## O + Mn system (two neutral atoms in free space), zero of energy at infinitely separated atoms, lowest electronic state obtained
scalar-relativistic PBE0 results
remark: not checked against measurements
interaction energy (0.4 Å apart): 831.7 eV
interaction energy (0.45 Å apart): 596.8 eV
interaction energy (0.5 Å apart): 423.3 eV
interaction energy (0.6 Å apart): 214.9 eV
interaction energy (0.7 Å apart): 113.7 eV
interaction energy (0.8 Å apart): 62.66 eV

## bare TiN(111), ending in Ti, surface Ti atom (bonded to 6 N; 2.3 Å below the surface's top heavy atom; one of 12 alike)
r2SCAN ΔSCF on r2SCAN+rVV10 geometries results
remark: its lab check passed, but had no case like this; its calibration, in a metal, may not carry over
core-level Ti 2p3/2 binding energy (from the Fermi level, calibrated to one measured line): 454.67 eV

## fifth intermediate in the aqueous cleavage of the Si-N bond of Si(NH2)3-N(SiH3)2 (a cluster model of silicon nitride) by HF with acetic acid, 3 further explicit waters, etchant at 1 mol/L, its parts already together, associative path; at this point: adduct
B3LYP-D4/C-PCM results
Si-N distance (bond to the leaving group): 2.007 Å

## amorphous In-Ga oxide (In:Ga = 3:1), O atom (bonded to 2 In and 1 Ga; to 3 In and 1 Ga without the defect; 2.32 Å from the defect) at an O vacancy (charge +2; the missing O was bonded to 1 In and 2 Ga; nearest metals Ga at 2.0 Å, Ga at 2.1 Å, In at 2.2 Å, Ga at 3.2 Å and In at 3.2 Å)
DFT-r2SCAN results
remark: not checked against measurements; a learned potential made the glass; without the cell's charged background, about 0.2 eV higher per unit of positive charge; with the core hole its sign may differ
initial-state O 1s binding-energy shift (relative to its element's mean in the defect-free film): 0.09 eV
initial-state O 1s binding-energy shift (relative to the same atom without the defect): -0.37 eV

## conversion of H2O2 and GeF3(SiH3) to H2O and GeF3(OSiH3) in an aqueous medium, 1 M undissociated species in pure water, implicit solvent only
ωB97M-V/SMD//B3LYP-D4 results
remark: checked against only a few measurements
Gibbs energy of reaction at 25 °C: -400.3 kJ/mol
electronic energy of reaction: -414.6 kJ/mol

## Si0.5Ge0.5(100)-(2×1):H (1 H per dimer atom), reaction Ge-H* + AsH3 → Ge-AsH2* + H2, 1.22 nm² surface unit cell, gas-phase pressure of 10 Pa
transition-state theory on rev-vdW-DF2//r2SCAN+rVV10 results
remark: this method missed its lab check on sticking probabilities; one random arrangement of the alloy; with estimated vibrations
log10 of the net rate per site in s⁻¹, ignoring competing reactions (150 °C): -15.6
log10 of the net rate per site in s⁻¹, ignoring competing reactions (250 °C): -12.3
log10 of the net rate per site in s⁻¹, ignoring competing reactions (350 °C): -10.0
log10 of the net rate per site in s⁻¹, ignoring competing reactions (450 °C): -8.3

## wz-ZnO with a cation-site Be concentration of 16.7%, stress-free, Zn40Be8O48 SQS supercell, one configuration, monodomain
DFT-PBEsol results
remark: not checked against measurements
piezoelectric constant e33: 1.13 C/m²
piezoelectric constant e31: -0.60 C/m²
piezoelectric constant e15: -0.45 C/m²
piezoelectric constant e31,f of a clamped film: -1.12 C/m²

## amorphous HfO2 surface with an OH density of 6.7 nm⁻², reaction O-H* + HfCp2Cl2 → O-Hf(C5H5)Cl2* + CpH (HfCp2Cl2 = dichlorobis(cyclopentadienyl)hafnium) at a full inhibitor layer of butanethiol (bound by BuSH + OH* → C4H9S* + H2O; 3.3 per nm²), less one molecule per cell,, in-plane cell area 1.19 nm²
r2SCAN+rVV10 results
remark: not checked against measurements; one patch of a glass that a learned potential made
reaction energy (from the separated reactants to the adsorbed products): -0.99 eV
reaction energy (from the separated reactants to the separated products): -0.66 eV

## wz-GaN with a cation-site La concentration of 16.7%, biaxially strained (-3%) (0001) film, single Ga40La8N48 SQS, coherent polarization reversal through the layered hexagonal phase
r2SCAN+rVV10 results
mean travel of the anions relative to the cations: 1.414 Å
effective charge of an anion over its travel: -2.88 e

## bare β-Ga2O3(010), surface Ga atom (bonded to 3 O, and to N of the adsorbate; 0.1 Å above the adsorbate-free surface's top heavy atom) beside the adsorbed product of the step SiMe3(NMe2) → SiMe3* + NMe2*, coverage 0.73 per nm²
HSE06 ΔSCF on r2SCAN+rVV10 geometries results
remark: its lab check passed, but had no case like this; the surface is metastable, as it has a lower form; its calibration, in a metal, may not carry over; the product may have lower forms
core-level Ga 2p3/2 binding energy (from the vacuum level of the adsorbate-free surface, calibrated to one measured line): 1123.80 eV

## amorphous InGaZnO4 with a low mass density of 4.75 g cm⁻³, Zn atom (bonded to 4 O; 2.48 Å from the defect) at interstitial H (charge -1; as a hydroxyl; nearest metals Zn at 2.5 Å, In at 2.9 Å, Ga at 3.3 Å, Ga at 3.4 Å and Zn at 3.6 Å)
HSE06 on r2SCAN geometries results
remark: such values missed their lab check; a learned potential made the glass; it may ionize in a larger cell; metals trap two of the electrons, and in HSE06 such forms are almost never as stable as charge +1; the sign means little, as η is near 1
quadrupole coupling C_Q of ⁶⁷Zn: 20.1 MHz

## COH adsorbed on Al/Ni-terminated NiAl(110)
rev-vdW-DF2 results
remark: this method missed its lab check
formation energy (against CH4(g), H2O(g) and H2(g)): 2.20 eV

## the gas-phase dissociative electron attachment e⁻ + Ti(NMe2)(OH) → Ti(NMe2)⁻ + OH
B2GP-PLYP-D3(BJ)//ωB97X-D3(BJ) results
remark: not checked against measurements
thermochemical threshold energy at 0 K: 4.63 eV

## 4H-silicon carbide, Er substituting for Si (Er_{Si}), 4H phase, silicon k position, q = -1, 1×10²⁶ defects/m³, no scattering by free electrons or holes
r2SCAN + T-matrix and Boltzmann transport results
remark: this method missed its lab check on dopants that give free carriers; the defect's scattering is probably a little low
mean phonon-defect scattering rate (2 THz): 6.9 ns⁻¹
mean phonon-defect scattering rate (3 THz): 880 ns⁻¹
mean phonon-defect scattering rate (4 THz): 150 ns⁻¹
mean phonon-defect scattering rate (6 THz): 67 ns⁻¹
mean phonon-defect scattering rate (8 THz): 83 ns⁻¹
mean phonon-defect scattering rate (12 THz): 85 ns⁻¹

## gaseous S(NH2)2, name: diamidosulfur
ωB97M-V without VV10//ωB97X-D3(BJ) results
remark: not checked against measurements
mean static electronic polarizability: 6.32 Å³

## AlN(10-10), with one NH2 on each top Al and one H on each top N, etch step *NH + HBr(g) → Br (held as an anion, near the surface but with no covalent bond to it) + *NH-H (HBr splitting its H-Br bond), 0.93 nm² slab cell
r2SCAN+rVV10 results
remark: not checked against measurements; other bonds change too
reaction energy (from the separated reactants to the product): -1.68 eV

## amorphous 5:1:6 indium-gallium-zinc oxide, Zn atom (bonded to 4 O; to 5 O without the defect; 3.77 Å from the defect) at an O vacancy (charge 0; the missing O was bonded to 1 In, 1 Ga and 1 Zn; nearest metals Zn at 1.5 Å, Ga at 1.7 Å, In at 2.7 Å, Zn at 3.2 Å and Zn at 3.4 Å)
DFT-r2SCAN results
remark: such values missed their lab check; a learned potential made the glass; it may ionize in a larger cell
quadrupole coupling C_Q of ⁶⁷Zn: 15.6 MHz
field-gradient asymmetry η: 0.66

## SiBr3I on Si-terminated TaSi2(10-12)
optB88-vdW//rev-vdW-DF2 results
remark: the same calculation in rev-vdW-DF2 missed its lab check
adsorption energy (negative if bound): -0.64 eV
formation energy (against HBr(g), SiH4(g), HI(g) and H2(g)): -3.63 eV

## Si in bcc Mo (at the Σ7 (321)[-111] STGB), on Mo sites, solute coverage 2.69 atoms/nm²
DFT-r2SCAN results
remark: the solute changed the boundary's structure
shortest Si-Mo distance: 2.48 Å
Bader charge of the Si solute: -0.59 e
expansion normal to the boundary, relative to the clean one: -0.15 Å

## [MoO2(C2H4NO2)(OH)(H2O)] dissolved in water, distorted octahedral, singlet, ligand bound by 1 O on N and 1 carbonyl O, protonated at amide N; ligand, in any protonation state: acetohydroxamate
B3LYP-D4/C-PCM with no outer waters results
highest harmonic wavenumber: 3829 cm-1

## W atom dissolved interstitially in amorphous W50Si20N30, initially placed in the largest voids and relaxed, averaged over sites
RPBE on r2SCAN geometries results
remark: not checked against measurements; a learned potential made the glass; the glass settled further at some sites
solution energy (against bulk W): 0.61 eV

## Al0.67Sc0.33N constrained to the flat-layered hexagonal structure and containing 18.8% Mg on a cation basis plus compensating V_N on 6.25% of the N sublattice, fully relaxed, single Al23Sc16Mg9N45 SQS
r2SCAN+rVV10 results
mean Bader charge of Al: 2.49 e
mean Bader charge of Sc: 1.87 e
mean Bader charge of Mg: 1.68 e
mean Bader charge of N: -2.27 e

## gas-phase dissociative ionization e⁻ + Sb(iPr)Cl2 → SbCl2 + iPr⁺ + 2 e⁻
PBE0-D3(BJ)//ωB97X-D3(BJ) results
remark: not checked against measurements
thermochemical threshold energy at 0 K: 9.57 eV

## reaction Ru(cyclo[C(CH(CH3)2)CHCHC(CH2)CHCH])(chd)* → Ru(chd)* + cyclo[C(CH(CH3)2)CHCHC(CH2)CHCH]* on Ru(0001), chd: 1,3-cyclohexadiene
r2SCAN+rVV10//rev-vdW-DF2 results
remark: this method puts whole depositions too far uphill
reaction energy (each species adsorbed separately): -0.29 eV